First-principles data

| formula | case | functional | remark | result |
|---|---|---|---|---|
| O-vacancy defect near the interface between GeO₂ and Ge(001) | distance to interface 2 = 0.9 Å, in a-GeO₂, Ge coordination number 2 | DFT-HSE06 | one site in one model; one charge is only metastable; this method missed its lab check | transition level above valence band of Ge (0/-1) 1.96 eV; transition level below conduction band of Ge (0/-1) -1.30 eV; transition level above valence band of amorphous GeO2 (0/-1) 5.16 eV; transition level below conduction band of amorphous GeO2 (0/-1) 0.03 eV; transition level above valence band of Ge (0/-2) 1.32 eV; transition level below conduction band of Ge (0/-2) -0.65 eV |
| germanium vacancy (V_Ge) in the vicinity of the Ge(001)-Al₂O₃ interface | on the Ge side, 7.6 Å from interface 1 (Al₂O₃ on the top (001) face of Ge), site with 4 Ge nearest neighbors | DFT-r2SCAN | one site in one model; one charge is only metastable; includes a wider rearrangement of the stack; a nearby site is lower; a lower state of another sort isn't counted; not converged with the cell's size; the same calculation in HSE06 missed its lab check | transition level above valence band of Ge (-3/-4) 0.72 eV |